First-principles data

Pt2AgGa in P4/mmm, neutral Pt interstitial, 32-atom cell / r²SCAN / density of states within about 0.4 eV of the Fermi level 0.266 states/eV per atom
Mn5Co in Cmmm, (100) surface, d_slab = 7.0 Å / LDA (remark: doubtful) / density of states within about 0.2 eV of the Fermi level 1.590 states/eV per atom / spin polarisation near the Fermi level -4.17 % / largest spin moment on one atom 3.156 μB
ScSbO4 in P21/c, (001) surface, d_slab = 13.2 Å / HISS / electron affinity 3.8 eV
BaLaNiRuO6 in I-4, (100) surface, d_slab = 11.1 Å / PBEsol / surface energy 1.1 J/m2
Zr3TiMo2N6 in C2/m, (100) surface, d_slab = 15.5 Å / HSE06 (remark: doubtful: it includes the strain energy of another functional's geometry) / surface energy 2.1 J/m2
Ba2MgPd4In3 in C222, strontium atom occupying a barium lattice site, site fraction 1/6 / HSE06 / substitution energy 0.0 eV
B5P2AsBiSb in P1 / r²SCAN / volume 15 Å³/atom
Co2AuSi4 in R-3m, Ag substituting for Au, 1 in 4 / rev-vdW-DF2 (remark: doubtful: it includes the strain energy of another functional's geometry) / substitution energy 0.6 eV
CsK2Cl3 in Immm, (010) surface, d_slab = 9.8 Å / HSE06 / computed smallest direct gap 5.963 eV
Sr2Rh in Fm-3m, (110) surface, d_slab = 10.2 Å / HISS (remark: doubtful: it includes the strain energy of another functional's geometry) / surface energy 0.5 J/m2
Zr2CoGa3 in P63/mmc, (10-10) surface, d_slab = 9.0 Å / HSE06 / computed band gap 0.0 eV
SrMg6In6 in C2/m, neutral indium self-interstitial, 26-site supercell, all Δμ = 0 relative to the elemental phases / MS-PBEl (remark: doubtful: it includes the strain energy of another functional's geometry) / formation energy 0.8 eV